Computed values

DFT-r2SCAN gives La2Pd2Zn15 (R-3m) a real part of the dielectric function at 633 nm of -8.7 and an Im(ε) at 633 nm of 21.